RbK2I3 [P-3m1] was studied in vdW-DF2 (remark: without LO-TO splitting), where its ω_max(Γ) equals 126 cm-1.
Within r²SCAN, Cs2AuCl [Cmcm] (biaxially strained by -1.2% in the (001) plane) is found to have a computed min. direct gap of 1.030 eV.
Within r²SCAN, LaIr [Cmcm] is found to have a mean atomic volume of 24.0 Å^3/atom.
Within r²SCAN, KZn2BSe3Cl2 [R32] is found to have a hole effective mass (harmonic mean over directions) of 0.580 m₀.